Simulation summary

- gas-phase dissociation V(vinyl)Cl3 → V(vinyl)Cl2 + Cl: PBE0-D3(BJ)//ωB97X-D3(BJ) (remark: not checked against measurements) BDE at 0 K 3.21 eV
- gas-phase dissociation TiCl2(OEt) → TiCl2 + OEt: r²SCAN-D4//ωB97X-D3(BJ) (remark: not checked against measurements; a structure keeps a stray imaginary mode) BDE at 0 K 4.56 eV
- cleavage of the BHF–H bond in gas-phase BH2F: B2GP-PLYP-D3(BJ)//ωB97X-D3(BJ) (remark: not checked against measurements) BDE at 0 K 4.38 eV
- the gas-phase dissociation ZnEt(SMe) → ZnEt + SMe: r²SCAN-D4//ωB97X-D3(BJ) (remark: not checked against measurements) BDE at 0 K 3.23 eV
- gas-phase dissociation Hdmae → (CH3)2NCHCH2OH + H, parent molecule: 2-dimethylaminoethanol: r²SCAN-D4//ωB97X-D3(BJ) (remark: not checked against measurements) BDE at 0 K 3.65 eV
- gas-phase dissociation NiCpH → NiH + Cp: ωB97M-V//ωB97X-D3(BJ) (remark: not checked against measurements; unsure, as CCSD(T) disagrees) BDE at 0 K 2.71 eV
- unimolecular gas-phase decomposition of FeCl2(CO)4 to FeCl2(CO)3 + CO: r²SCAN-D4//ωB97X-D3(BJ) (remark: not checked against measurements; a ground state's spin is unsure) BDE at 0 K 1.66 eV
- the gas-phase dissociation TiCl2(NH3) → TiCl(NH3) + Cl: CCSD(T)//ωB97X-D3(BJ) (remark: not checked against measurements; a ground state's spin is unsure) BDE at 0 K 5.35 eV